[PBEsol] Ir (Fm-3m), randomly placed Br atoms on Ir sites, 2.9 per 100 lattice sites: typical distance from Br to the nearest Br = 4.53 Å, typical distance from Br to the nearest Ir = 2.57 Å, typical distance from Ir to the nearest Ir = 2.68 Å